Calculated properties

cesium potassium palladium hydride CsKPdH2 (I4mm) by r2SCAN meta-GGA → band gap Eg neglecting spin-orbit coupling (r2SCAN) 1.37 eV